{"compound": "Cd2ZnS2Se", "space_group": "P3m1, #156", "system": "pressurized to 4.5 GPa", "method": "GGA-PBEsol", "atomic volume [A^3/atom]": 22.3}
{"compound": "silicon(IV) chloride", "space_group": "I-43m, #217", "system": "pressurized to 0.5 GPa", "method": "LDA", "direction-averaged hole mass m_h (harmonic mean) [m₀]": 2.164}
{"compound": "C4H12Br6O4Ta2", "space_group": "P-1, #2", "system": "pressurized to 1 GPa", "method": "TASK", "calculated band gap [eV]": 3.30}
{"compound": "C2H6Zn", "space_group": "P2_1/c, #14", "system": "pressurized to 4 GPa", "method": "evGW@r2SCAN", "calculated minimum direct energy gap [eV]": 7.198}